* C18H12CoN2S2 (space group P21/c): r2SCAN+rVV10 number of electrons in occupied 2p states per C atom 2.6, occupied C 2p band center relative to the valence band maximum -6.03 eV, number of electrons in occupied 3p states per S atom 4.4, occupied S 3p band center relative to the valence band maximum -3.19 eV
* Y(HF)(BF4)2F (space group P21/m): DFT (r2SCAN) number of electrons in occupied 4d states per Y atom 0.9, occupied Y 4d band center relative to the valence band maximum -2.93 eV, number of electrons in occupied 2p states per B atom 0.8, occupied B 2p band center relative to the valence band maximum -4.65 eV, number of electrons in occupied 1s states per H atom 0.3, occupied H 1s band center relative to the valence band maximum -5.79 eV